Q: What does DFT-r2SCAN give for TaHfC2 (P-6m2)?
A: The volume is 12.5 Å^3/atom.